Simulation summary

When a 4H-SiC crystal grown at 1600 °C (anion share 1) with Al incorporated at 10^18.7 cm⁻³ is calculated with VASP (PBEsol) (remark: in holes, at the solubility limit), the log10 of the doping limit per cm³ is 19.63.

We ran HSE (33% exact exchange) defect energies with mass action on ZnTe containing 10^19.5 Li atoms/cm³, grown at 1000 °C and anion richness 1 (0 = anion-poor, 1 = anion-rich) (remark: in holes, at the solubility limit) and found that its log10 of the doping limit per cm³ is 19.73.